Calculations on a silver substitutional on niobium (Ag<sub>Nb</sub>) in cubic Laves phase NbCr<sub>2</sub> (1 out of 8) with PBEsol+DMFT yield a largest screened d-shell local moment in the paramagnetic phase of 0.242 Bohr magnetons and a largest instantaneous d-electron local moment of 2.021 Bohr magnetons.

With DFT (r2SCAN), we obtain for SC16 GaAs (space group Pa-3) a ΔH<sub>f</sub> of -0.29 eV/atom. As measured, GaAs (F-43m) has a formation enthalpy of -17 kcal/mol (298 K).

With PET-OMat-S+D3(BJ) (machine-learned potential), we obtain for Se6 Sn2 Te1 (space group C2/m) a cell volume per atom of 26.1 Å³/atom.

Calculations on a neutral cesium interstitial (Cs<sub>i</sub>) in double perovskite Cs<sub>2</sub>NaFeCl<sub>6</sub> (30-atom supercell) with r2SCAN+rVV10 yield a cell spin magnetic moment of 14 Bohr magnetons and a maximum site-projected spin moment of 4.040 Bohr magnetons.

Calculations on Ir2 Pt1 (space group I4/mmm) with hybrid DFT (HSE06) yield an electronic DOS in a window of about ±0.4 eV centered on the Fermi energy of 0.886 states/eV per atom.

With PET-MAD-S 1.6 (machine-learned potential), we obtain for an antimony substitutional on germanium (Sb<sub>Ge</sub>) in Ge3 Hf5 (space group P6<sub>3</sub>/mcm) (1 out of 12) a substitution energy E<sub>sub</sub> of 0.56 eV.

Calculations on a (100) film of Mn2AlSi (about 8 Å thick (on the ordered crystal's own axes)) with DFT (PBEsol) yield a cell parameter a of 3.728 Å, a b-axis lattice constant of 6.825 Å, a ⟨d<sub>NN</sub>⟩ of 2.492 Å and a separation of the outermost nuclei along the surface normal of 6.054 Å.

Calculations on a neutral Mg-on-Ni antisite in MgNi (space group P63/mmc) (36-atom cell, Ni-rich) with hybrid DFT (HSE06) (remark: doubtful: it includes the strain energy of another functional's geometry) yield a ΔE<sub>f</sub> of 0.79 eV.

Calculations on neutral antisite silver on the copper sublattice (Ag<sub>Cu</sub>) in Ag1 Cu1 Ga1 (space group P-6m2) (36-atom supercell, referenced to the pure elements) with SevenNet-0 (machine-learned potential) yield a ΔE<sub>f</sub> of 0.03 eV.

Calculations on neutral interstitial boron (B<sub>i</sub>) in Ga3 U1 (space group Pm-3m) (32-atom supercell) with hybrid DFT (HSE06) yield an electronic DOS in a window of about ±0.4 eV centered on the Fermi energy of 0.319 states/eV per atom, a cell spin magnetic moment of 0.000 Bohr magnetons and a maximum site-projected spin moment of 2.274 Bohr magnetons.

Calculations on a neutral silicon-site vacancy (V<sub>Si</sub>) (site 2 of 2) in Mg1 O4 Si1 Zn1 (space group Cm) (28-atom supercell) with DFT (PBEsol) yield a cell spin magnetic moment of 4 Bohr magnetons and a maximum site-projected spin moment of 1.098 Bohr magnetons.

With DFT (r2SCAN), we obtain for a hydrogen substitutional on fluorine (H<sub>F</sub>) (site 3 of 4) in Ba2 F4 O3 W1 (space group Cc) (1 out of 16) a calculated occupied-unoccupied gap of 1.913 eV.

With PET-OMat-S (machine-learned potential), we obtain for Co1 Hf5 In2 Zr1 (space group Amm2) a Hill-averaged shear modulus G<sub>H</sub> of 50.08 GPa, a Young's modulus E in the Hill approximation of 129.1 GPa, a highest Γ-point phonon frequency of the simulation cell of 215.3 cm-1, a mixing energy relative to Zr<sub>6</sub>CoIn<sub>2</sub> and Hf<sub>6</sub>CoIn<sub>2</sub> in the P-62m structure of 5.842 meV per atom, a Poisson's ratio ν<sub>H</sub> in the Hill approximation of 0.289 and a longitudinal sound velocity v<sub>l</sub> (polycrystalline) of 3.886 km/s.

With hybrid DFT (HSE06), we obtain for the P5 Sb1(001) surface (space group P2<sub>1</sub>/m) (10.8-Å-thick slab) (remark: doubtful: it includes the strain energy of another functional's geometry) an E<sub>surf</sub> of 0.31 J/m2.

Calculations on the Co5 Ti1(100) surface (space group Cmmm) (7.0-Å-thick slab) with DFT-LDA (remark: doubtful) yield an electronic DOS in a window of about ±0.2 eV centered on the Fermi energy of 1.465 states/eV per atom, a spin polarization P close to the Fermi level of -62.21 % and a maximum site-projected spin moment of 1.627 Bohr magnetons.

With hybrid DFT (HSE06), we obtain for a neutral phosphorus-site vacancy (V<sub>P</sub>) (next to 3 Cu) in Au1 Ca2 Cu1 P2 (space group P-6m2) (24-atom supercell, referenced to the pure elements) (remark: doubtful: it includes the strain energy of another functional's geometry) a ΔE<sub>f</sub> of 4.02 eV.

Calculations on the (100) surface of Ge3Si (space group P21/m) (13.7 Å film, hydrogen-capped) with DFT (PBEsol) yield a conduction band minimum below the vacuum level of 3.72 eV.

With hybrid DFT (HSE06), we obtain for a neutral chlorine-site vacancy (V<sub>Cl</sub>) (4-fold site) in alpha-Gd<sub>2</sub>NCl<sub>3</sub> (24-atom supercell) (remark: doubtful) a maximum site-projected spin moment of 6.866 Bohr magnetons.

Calculations on a neutral germanium-site vacancy (V<sub>Ge</sub>) (site 3 of 5) in ordered Si<sub>0.5</sub>Ge<sub>2.5</sub>N<sub>4</sub> (space group Pm) (28-atom supercell) with DFT (r2SCAN) (remark: doubtful) yield a maximum site-projected spin moment of 0.632 Bohr magnetons.

With DFT (r2SCAN), we obtain for P3 Rb1 Zn4 (space group R-3m) a cell parameter a of 4.025 Å and a c of 35.24 Å.

Calculations on a (10-10) thin film of Br6 Na1 Rb2 Rh1 (≈13-Å-thick layer with the outermost Rb substituted by Tl, indices in the ordered crystal's lattice basis) with hybrid DFT (HSE06) yield an ionization potential (IP) of 6.80 eV.

With DFT (PBEsol), we obtain for the Ga3 Nb2 Pt1(10-10) surface (space group P6<sub>3</sub>/mmc) (8.9-Å-thick slab) a WF of 4.21 eV.

Calculations on In substituting for Ta (12-fold site) in Ta3B2 (space group P4/mbm) (1 in 18) with r2SCAN+rVV10 yield an electronic DOS in a window of about ±0.4 eV centered on the Fermi energy of 0.276 states/eV per atom.

Calculations on TaNbVW (space group F-43m) with DFT (PBEsol) (remark: without LO-TO splitting) yield a highest Γ-point phonon frequency of 248 cm-1.

Calculations on the (11-20) surface of Ta2RuNiSi2 (space group R3m) (6.1 Å film) with hybrid DFT (HSE06) yield a WF of 4.36 eV.

With DFT (PBEsol), we obtain for the Re3 Ru1(100) surface (space group Imm2) (6.8-Å-thick slab) an electronic DOS in a window of about ±0.2 eV centered on the Fermi energy of 0.705 states/eV per atom.

With r2SCAN+rVV10, we obtain for a neutral Ag vacancy in Pd6AgSb (space group P4/mmm) (32-atom cell, from the pure elements) (remark: doubtful: it includes the strain energy of another functional's geometry) a ΔE<sub>f</sub> of 1.76 eV.

Calculations on the (100) surface of CuNiO2 (space group C2/m) (4.8 Å film) with DFT (PBEsol) yield a calculated band-gap energy of 0.00 eV. As measured, CuNiO2 (phase not stated) has a band gap of 2.4 eV (sol-gel film, grain size 115 nm).

Calculations on the C1 Hf2 N4(11-20) surface (space group P-3m1) (8.8-Å-thick slab) with hybrid DFT (HSE06) yield a ⟨d<sub>NN</sub>⟩ of 1.698 Å, a film thickness measured between the outermost atomic centers of 7.741 Å and a shortest interatomic contact of 1.222 Å.

Calculations on a neutral F interstitial in Bi2MnNiO6 (space group P21/c) (40-atom cell) with DFT (PBEsol) yield a cell spin magnetic moment of 19 Bohr magnetons and a maximum site-projected spin moment of 2.568 Bohr magnetons.

With DFT (r2SCAN), we obtain for a (100) thin film of Ca1 Ga1 In1 Pd2 (≈9-Å-thick layer with the outermost Ga substituted by Al, indices in the ordered crystal's lattice basis) a calculated band-gap energy of 0.00 eV.

With r2SCAN+SOC, we obtain for a gallium substitutional on nickel (Ga<sub>Ni</sub>) in Ge1 Ni1 Pd1 (space group P4/nmm) (12.5% Ga substitution) an electronic DOS in a window of about ±0.4 eV centered on the Fermi energy of 0.406 states/eV per atom.